{"compound": "ferroelectric orthorhombic HfO2", "system": "W-on-Hf substitution, charge -1, spin 3/2, about C1 symmetry, nucleus: O with 2 Hf at 2.01 to 2.11 Å and 1 W at 2.07 Å, 2.07 Å from the atom with the most spin", "method": "r²SCAN on HSE06 geometries", "remark": "the electron may be partly the host's own; in a test radical the isotropic part was over 25% off the all-electron value", "isotropic ¹⁷O hyperfine coupling a [MHz]": -5.47, "axial ¹⁷O hyperfine coupling b (A∥ = a + 2b) [MHz]": 2.06}
{"compound": "substitutional Ti on the Co site at the coincidence-site interface of Si-terminated CoSi2(111) and N-terminated WC-structured TaN(0001)", "system": "0.86 nm² of interface per solute atom, surface cell ratio 7:12, relative rotation 10.9°, residual TaN strain -2.2% / -2.2%", "method": "GGA-PBEsol", "remark": "not checked against measurements; an idealized interface, with no sites tried inside the TaN; a lower structure may exist; the clean interface may be only metastable", "segregation energy from its most stable form, off the lattice sites beside an empty Co site, in bulk CoSi2 (negative if bound) (most stable site) [eV]": -2.65}